Simulation summary

Calculations on Ba3Co2O6(O2) (space group P2/m) with r²SCAN+U yield a mass per unit volume of 5.82 g/cc.

With r²SCAN+D4, we obtain for Y2SbS3I3 (space group P21/m) a mass per unit volume of 4.14 g/cc and an energy relative to the most stable decomposition products of 37 meV per atom.

Calculations on Y3CrO4Se2 (space group P-3m1) with r²SCAN+rVV10 yield a mass per unit volume of 5.44 g/cc and an atomization energy per atom of 6.35 eV per atom.

With DFT-PBE, we obtain for Mo5P4 (space group I4/m) a mass per unit volume of 7.06 g/cc, an energy relative to the most stable decomposition products of 58 meV per atom, an atomization energy per atom of 5.61 eV per atom and a Fermi-level density of states of 0.40 per eV per atom.

With DFT-PBE, we obtain for H2Si2O3 (space group I213) a mass per unit volume of 1.10 g/cc, an energy relative to the most stable decomposition products of 18 meV per atom and an atomization energy per atom of 5.06 eV per atom. In experiments on H2Si2O3 (R-3), the density is 1.88 g/cm³ (293 K).

With DFT (r2SCAN), we obtain for Cu3Ge3Si5As9 (space group Pmm2) a mass per unit volume of 4.82 g/cc, an energy relative to the most stable decomposition products of 25 meV per atom, an atomization energy per atom of 3.69 eV per atom and a Fermi-level density of states of 0.07 per eV per atom.

With r²SCAN+rVV10, we obtain for Tl4HgSeS2 (space group Ibam) a mass per unit volume of 8.80 g/cc, an energy relative to the most stable decomposition products of 24 meV per atom and an atomization energy per atom of 2.74 eV per atom.

With r²SCAN+U+rVV10, we obtain for Mn2OCl2 (space group I4/mmm) a mass per unit volume of 3.53 g/cc and an energy relative to the most stable decomposition products of 130 meV per atom.

With r²SCAN+U, we obtain for SrCrF4 (space group I4/mcm) a mass per unit volume of 4.07 g/cc and an energy relative to the most stable decomposition products of -6 meV per atom. When SrCrF4 (I-4c2) is measured, the density is 4.11 g/cm³ (direct density measurement).

With DFT-PBE, we obtain for Ba(IO3)2 (space group C2/c) (spin polarisation off) a mass per unit volume of 4.55 g/cc and an atomization energy per atom of 3.63 eV per atom. In experiments on Ba(IO3)2 (C2/c), the density is 5.23 g/cm³ (293 K).

With DFT (r2SCAN), we obtain for Y12Pd2In3 (space group I4/mmm) a mass per unit volume of 5.54 g/cc, an energy relative to the most stable decomposition products of 29 meV per atom, an atomization energy per atom of 4.27 eV per atom and a Fermi-level density of states of 0.81 per eV per atom.

Calculations on LaIr5 (space group P6/mmm) with DFT (r2SCAN) yield a mass per unit volume of 17.11 g/cc, an atomization energy per atom of 6.90 eV per atom and a Fermi-level density of states of 1.24 per eV per atom.

Calculations on Ca2IrO4 (space group Pbam) with DFT (r2SCAN) yield a mass per unit volume of 6.43 g/cc, an energy relative to the most stable decomposition products of 27 meV per atom, an atomization energy per atom of 5.50 eV per atom and a Fermi-level density of states of 0.23 per eV per atom.

Calculations on Be2Ga2Te4Se (space group C2) with DFT (r2SCAN) yield a mass per unit volume of 5.26 g/cc, an energy relative to the most stable decomposition products of 65 meV per atom and an atomization energy per atom of 3.24 eV per atom.

Calculations on Mn3Co2NiP3 (space group Amm2) with DFT-PBE yield a mass per unit volume of 7.06 g/cc, an energy relative to the most stable decomposition products of 15 meV per atom, an atomization energy per atom of 4.70 eV per atom and a Fermi-level density of states of 0.46 per eV per atom.

Calculations on ScRe2 (space group Fd-3m) with DFT (r2SCAN) yield a mass per unit volume of 13.45 g/cc, an energy relative to the most stable decomposition products of 33 meV per atom, an atomization energy per atom of 6.72 eV per atom and a Fermi-level density of states of 0.62 per eV per atom.

With DFT (r2SCAN), we obtain for Sr3Ag13In2 (space group Cmmm) a mass per unit volume of 7.81 g/cc, an energy relative to the most stable decomposition products of 27 meV per atom, an atomization energy per atom of 2.84 eV per atom and a Fermi-level density of states of 0.37 per eV per atom.

Calculations on LiInRh4O8 (space group F-43m) with DFT (r2SCAN) yield a mass per unit volume of 6.79 g/cc, an energy relative to the most stable decomposition products of 5 meV per atom and an atomization energy per atom of 4.67 eV per atom.

With DFT (r2SCAN), we obtain for SrCu3O4 (space group P4/mmm) a mass per unit volume of 5.35 g/cc, an atomization energy per atom of 4.42 eV per atom and a Fermi-level density of states of 0.16 per eV per atom.

Calculations on LiV3O4 (space group P21) with r²SCAN+U yield a mass per unit volume of 4.92 g/cc.

Calculations on SrBr2·H2O (space group Pnma) with r²SCAN+rVV10 yield a mass per unit volume of 3.97 g/cc, an energy relative to the most stable decomposition products of -15 meV per atom and an atomization energy per atom of 3.86 eV per atom.

Calculations on HgMnWBr7 (space group C2/m) with r²SCAN+U+rVV10 yield a mass per unit volume of 5.47 g/cc and an energy relative to the most stable decomposition products of 38 meV per atom.

With DFT (r2SCAN), we obtain for NASICON-type SrZr4(PO4)6 a mass per unit volume of 3.28 g/cc, an energy relative to the most stable decomposition products of -16 meV per atom and an atomization energy per atom of 6.26 eV per atom. In the lab, Sr0.5Zr2(PO4)3 (alloy, R-3) shows a density of 3.33 g/cm³ (ceramic, X-ray density, XRD Rietveld refinement).

Calculations on Sr2GaRuO6 (space group P4/mcc) with DFT (r2SCAN) yield a mass per unit volume of 6.17 g/cc and an atomization energy per atom of 5.25 eV per atom.